First-principles data

Calculations on a free-standing 2D crystal of Bi$_5$SbTe$_8$Se with PET-OMat-S (machine-learned potential) yield an alloy formation energy referenced to the corresponding Bi$_5$SbTe$_9$ and Bi$_5$SbSe$_9$ sheets of 4.870 meV per atom.